First-principles data

We ran PBEsol on hexagonal YAuSn [#186] and found that its energy of formation is -0.90 eV per atom.
We ran r²SCAN on tetragonal Al2BSb3 [#119] and found that its computed smallest direct gap is 0.309 eV.